DFT results

[HSE06] Sr3IrO6 in P21/c: calculated smallest direct gap = 2.09 eV